Calculated properties

Task: estimate the r²SCAN result for O-site vacancy in a low-density amorphous InGaZnO4 model (4.75 g/cm³) (remark: a learned potential made the glass; probably too shallow; leaves out levels buried in the valence band).
Answer: σ of the occupied KS defect level over sites, charge 0 0.34 eV

Q: What does rev-vdW-DF2//r2SCAN+rVV10 give for the reaction OMe* + aniline → NHPh* + MeOH on α-cristobalite SiO2(101) surface with 4.9 OCH3 groups per nm² (in-plane cell area 1.63 nm²) (remark: not checked against measurements)?
A: The adsorbed-product state energy with respect to the isolated reactants is -0.04 eV, the ΔE, separated reactants → separated products is 0.28 eV and the energy required to desorb the gaseous product is 0.31 eV.

Q: What does rev-vdW-DF2 give for SF4 on Ir(111) precovered with 0.25 ML O in fcc sites, (2×2) cell (associative (non-dissociative) adsorption at 0.98 nm⁻²) (remark: not checked against measurements; at best metastable, as a reacted form is lower in r2SCAN+rVV10)?
A: The adsorption energy, defined as E(adsorbate/surface) − E(surface) − E(free adsorbate) is -0.38 eV.

Q: What does harmonic transition-state theory on optB88-vdW//rev-vdW-DF2 give for the reaction Mo(CH2CHCH2)Cp(CO)2* → MoCp(CO)2* + CH2CHCH2* on Mo(110) precovered with 1.1 (Cp) per nm² (slab cell with a surface area of 1.75 nm²) (remark: the same calculation in rev-vdW-DF2 missed its lab check on clean surfaces' barriers; it may split as it lands; the saddle has no imaginary mode on a rigid slab; may be too fast, as any rise to the separated fragments isn't counted)?
A: The log10 of the forward rate constant in s⁻¹ at 200 °C is 12.2, the log10 of the forward rate constant in s⁻¹ at 300 °C is 12.3 and the log10 of the forward rate constant in s⁻¹ at 400 °C is 12.4.

Task: estimate the transition-state theory on optB88-vdW//r2SCAN+rVV10 result for the reaction [CH3O3S]* + Ru(tmm)(CO)3 → [CH3O3S]Ru(tmm)(CO)2* + CO (Ru(tmm)(CO)3 = tricarbonyl(trimethylenemethane)ruthenium) at a full inhibitor layer of methanesulfonic acid (bound by MeSO3H → CH3SO3* + ½ H2; 5.7 per nm²) on bare ruthenium(0001) (1.57 nm² surface unit cell, gas-phase pressure of 10 Pa) (remark: not checked against measurements; a product has no bond to the surface, and might desorb; an unconfirmed saddle; with estimated vibrations).
Answer: log10 of the backward rate constant (s⁻¹) at 250 °C 3.0

Task: estimate the r2SCAN on r2SCAN+rVV10 geometries result for an N atom (in C4H12NSi; bonded to 2 C and Si, and to Hf of the surface) of reacted SiMe2(NMe2)2 (split into C4H12NSi (on Hf and O) and C2H6N (on Hf)) on bare monoclinic HfO2(-111) (coverage 0.76 per nm²) (remark: other products may be lower).
Answer: net Bader charge of the nitrogen atom in the ground state -1.51 e, Bader atomic charge q(N) in the core-hole final state, hole charge counted -1.32 e and change in adsorbate Bader electron population from the ground state to the core-hole state (overestimates electron transfer) 0.17

Task: estimate the r2SCAN ΔSCF on r2SCAN+rVV10 geometries result for an S atom (in SH; bonded to H, and to Si of the surface; donating an H bond to N) of reacted H2S (split into SH (on Si) and H (on N)) on adsorbate-free β-Si3N4(0001) (adsorbed at an areal density of 0.67/nm²) (remark: not checked against measurements; the surface is metastable, as it has a lower form; other products may be lower).
Answer: XPS chemical shift of S 2p3/2 vs. S bonded to 2 H in H2S(g) -2.87 eV, S 2p3/2 CLS in the initial-state approximation, relative to S bonded to 2 H in an isolated H2S molecule -0.56 eV and S 2p3/2 core-level shift minus its initial-state part, relative to S bonded to 2 H in gas-phase H2S -2.31 eV

Q: What does rev-vdW-DF2//r2SCAN+rVV10 give for the reaction O-H* + Ru(EtCp)2 → O-Ru(EtCp)* + EtCpH (Ru(EtCp)2 = bis(ethylcyclopentadienyl)ruthenium) on Cu2O(100) with 5.6×10¹⁴ cm⁻² bridging OH (copper native oxide model) (in-plane cell area 1.43 nm²) (remark: not checked against measurements)?
A: The adsorbed-product state energy with respect to the isolated reactants is 0.58 eV, the ΔE, separated reactants → separated products is 1.54 eV, the overall reaction energy, separated reactants to separated products (annealed surface) is 1.34 eV and the energy required to desorb the gaseous product is 0.95 eV.

Q: What does PBEsol on HSE06 geometries give for interstitial Al in α-Al2O3 in R-3c (charge -2, spin 1/2, about C3 symmetry, nucleus: O with 4 Al at 1.83 to 2.00 Å, 2.75 Å from the atom with the most spin, mean of 3 alike) (remark: the state is in doubt)?
A: The a_iso(¹⁷O) is -4.20 MHz, the anisotropic ¹⁷O hyperfine coupling constant b (A∥ = a + 2b) is -1.01 MHz, the ¹⁷O quadrupolar coupling constant CQ is 2.83 MHz and the net spin within the atom's Voronoi cell is 0.006 electrons.

Q: What does r2SCAN+rVV10 give for the etch step (*Ge)2(*GeCl)SiCl + HCl(g) → (*Ge)(*GeCl)SiCl2 + *GeH (HCl breaking the Si-Ge back bond; Ge in place of three of the site's Si neighbours) on Si(100)-(2×1), with one Cl on each dimer atom (1.18 nm² cell)?
A: The change in outward dipole moment per cell from the initial surface to the transition state is -0.05 e Å, the Hirshfeld partial charge on the reacting germanium in the transition state is 0.05 e, the Hirshfeld partial charge on the reacting silicon in the transition state is 0.16 e, the Hirshfeld partial charge on the reacting chlorine in the transition state is -0.15 e, the Hirshfeld partial charge on the reacting hydrogen in the transition state is -0.04 e and the Δμz per cell (surface with adsorbed products − initial surface, z pointing out of the surface) is 0.00 e Å.

Task: estimate the r2SCAN+rVV10 result for a substrate-free ultrathin film of anatase-type TiO2 (parent space group I41/amd, (100) orientation, 8 cation layers) (2×1 cell, with 4 × (O replaced by 2 F) on each face per 72 Å² cell) (remark: not checked against measurements; these methods wrongly put other TiO2 phases below rutile).
Answer: energy relative to the bulk rutile (P42/mnm) phase and free HF and H2O at 0 K -141.5 meV per cation and excess energy of the underlying bulk polymorph over bulk rutile (P42/mnm) -4.3 meV per cation